- YFe7Al5 (Imm2): r2SCAN meta-GGA density 5.58 g/cm³, energy relative to the most stable decomposition products 44 meV/atom, atomization energy per atom 4.46 eV atom⁻¹, D(EF) 0.49 per eV per atom